Simulation summary

r2SCAN gives orthorhombic TlBiF6 (space group Pmn2_1, orthorhombic) a volume of 13 Å^3/atom.
r2SCAN gives Ta2ReN2 (space group I4/mmm) a ρ of 16.65 g cm⁻³, an energy of cohesion of 7.61 eV/atom and a N(EF) of 0.11 per eV per atom.
HSE06 gives monoclinic La3TeS2Br3 (space group P2_1/m, monoclinic) a calculated Eg of 3.0 eV.
constrained RPA (on r2SCAN's bands without spin) gives O3-type NaCrO2 (bands: r2scan) a cRPA Hubbard U for the frontier d bands of 4.4 eV, an intra-atomic exchange parameter J_cRPA for the frontier d states of 0.50 eV, a correlation strength U/W of the frontier d bands from constrained RPA of 3.19 and a ratio of the intersite electron-transfer energy cost to the hopping-induced orbital broadening of 3.35.